DFT results

r2SCAN gives Ba3Mg7Ge4 (C2/m, #12) a ⟨ε2^inter⟩ (800–2500 nm) of 22.

r2SCAN gives CeNiSn (Pnma, #62) a ⟨ε2^inter⟩ (800–2500 nm) of 25.